- hydroxylated m-HfO2(-111) surface (OH coverage: 2.3 nm⁻² terminal, 2.3 nm⁻² bridging), band of the bend of OH bonded to Ga and Hf (mixed with the rock of CH3 bonded to C; the higher in wavenumber of 2 such; one mode per cell) at the reacting site after the step O-H* + GaEt3 → O-GaEt2* + C2H6, 1.3 nm² per periodic cell: r2SCAN+rVV10 (remark: not checked against measurements; the product may have lower forms) IR intensity per cell with the field normal to the surface 19 km/mol
- HfC (space group Fm-3m, cubic), Sb in solid solution, element-rich limits at μi = μi(pure element) or where a vacancy formation energy reaches zero, other compounds neglected: RPBE on r2SCAN geometries (remark: the same calculation in r2SCAN missed its lab check) Hf-rich equilibrium activation enthalpy of diffusion via V_C, with its most stable site as the zero of energy 3.43 eV, activation energy for C-vacancy-mediated diffusion at equilibrium under C-rich conditions, referenced to the most stable site 5.88 eV
- rhodium substituted on the Pt sublattice and paired with a neighbouring Se vacancy in free-standing 1T-PtSe2 monolayer: rev-vdW-DF2 (remark: depends on the cell's size; a lower bound, as the guest's own compounds aren't counted; not checked against measurements) energy of formation when neutral, platinum-rich, taking rhodium from its fcc crystal 1.58 eV, energy of formation when neutral, selenium-rich, taking rhodium from its fcc crystal 1.14 eV
- Ru(CH2CHCHCH2)(CO)3 on CO-precovered Ru(0001) (7.5 CO/nm²), slab cell with a surface area of 1.59 nm²: rev-vdW-DF2 (remark: this method missed its lab check on clean surfaces; a ligand is bound by another atom than usual; it binds differently on the clean surface) E_ads − E_ads(clean surface), positive if weaker 1.08 eV